Calculated properties

We ran DFT (PBE) on Co5Cu3 (space group P-6m2) and found that its density of states within about 0.2 eV of the Fermi energy is 0.816 states/eV per atom, its spin polarisation near the Fermi level is -60.00 % and its largest on-site spin moment is 1.727 μ_B.
When Ga4N3Bi (space group P-4m2) is calculated with rev-vdW-DF2, the density of states within about 0.2 eV of the Fermi energy is 0.270 states/eV per atom.
We ran revTPSS on K2ZrWO6 (space group P4/mmm) (at 6 GPa) and found that its density of states within about 0.2 eV of the Fermi energy is 0.097 states/eV per atom.
When Sb (space group Im-3m) is calculated with r2SCAN meta-GGA, the density of states within about 0.2 eV of the Fermi energy is 0.591 states/eV per atom and the average band velocity magnitude at EF is 14.82 10⁵ m/s.
We ran DFT (PBE) on L12 TiZn3 (space group Pm-3m) and found that its density of states within about 0.2 eV of the Fermi energy is 0.808 states/eV per atom, its average band velocity magnitude at EF is 3.543 10⁵ m/s, its G_VRH is 44.26 GPa, its modulus of elasticity (Hill average) is 115.7 GPa, its C11 is 126.2 GPa and its C12 is 86.52 GPa.
We ran DFT (PBEsol) on MoTaTe4 (space group P-6m2) (-2% biaxial strain in the (0001) plane) and found that its density of states within about 0.2 eV of the Fermi energy is 0.640 states/eV per atom.
When OsAgS3 (space group R3c) (+1% biaxial strain in the (0001) plane) is calculated with revPBE, the density of states within about 0.2 eV of the Fermi energy is 0.697 states/eV per atom.
When Ag2CuAl2 (space group R3m) is calculated with DFT (PBE), the density of states within about 0.2 eV of the Fermi energy is 0.228 states/eV per atom.
When HfZrNbN3 (space group P3m1) is calculated with DFT (PBEsol), the density of states within about 0.2 eV of the Fermi energy is 0.359 states/eV per atom.
We ran DFT-LDA on PtHg2 (space group Fm-3m) and found that its density of states within about 0.2 eV of the Fermi energy is 0.330 states/eV per atom and its average band velocity magnitude at EF is 10.58 10⁵ m/s.
We ran DFT-LDA on Ni and found that its density of states within about 0.2 eV of the Fermi energy is 1.653 states/eV per atom, its average band velocity magnitude at EF is 2.841 10⁵ m/s, its spin polarisation near the Fermi level is -78.63 %, its G_VRH is 110.5 GPa, its modulus of elasticity (Hill average) is 289.1 GPa and its C11 is 340.0 GPa. As measured, it has a shear modulus of 77 GPa (approximate), a Young's modulus of 210 GPa (approximate) and a C11 of 250 GPa (single crystal, 298 K, demagnetised).
When rock-salt HfN (space group Fm-3m) is calculated with RPBE, the density of states within about 0.2 eV of the Fermi energy is 0.318 states/eV per atom and the average band velocity magnitude at EF is 10.46 10⁵ m/s.
We ran AM05 on AuCuAl (space group P3m1) (at 9 GPa) and found that its density of states within about 0.2 eV of the Fermi energy is 0.287 states/eV per atom and its average band velocity magnitude at EF is 9.006 10⁵ m/s.
When In2NP (space group P-3m1) is calculated with rev-vdW-DF2, the density of states within about 0.2 eV of the Fermi energy is 0.402 states/eV per atom and the average band velocity magnitude at EF is 6.668 10⁵ m/s.
We ran DFT (PBEsol) on FeNi2O3 (space group P-3m1) (+1.6% biaxial strain in the (10-10) plane, other dimensions held) (remark: not the ground state) and found that its density of states within about 0.2 eV of the Fermi energy is 0.964 states/eV per atom, its spin polarisation near the Fermi level is -43.94 %, its largest on-site spin moment is 3.607 μ_B, its E_strain is 4.496 meV atom⁻¹ and its ⟨σ∥⟩ (tension positive) is 5.047 GPa.
When Ti2InC MAX phase (+2.25% uniaxial strain along [11-20]) is calculated with DFT (PBE), the density of states within about 0.2 eV of the Fermi energy is 0.314 states/eV per atom, the E_strain is 6.090 meV atom⁻¹ and the uniaxial stress σ (positive in tension) is 5.587 GPa.